First-principles data

formula	space group	theory	result
Cu2NiAl3	P4/mmm	r2SCAN+rVV10	DOS near E$_F$ (about ±0.2 eV) 0.207 states/eV per atom
BiCa$_2$I	R-3m, No. 166	PBEsol	K$_0$ 26 GPa
FeIrSi$_8$	Cmmm, No. 65	r2SCAN	volume 15.0 A^3/atom
BaO$_3$Pd	P6$_3$/mmc, No. 194	PBEsol	E$_f$ -1.54 eV per atom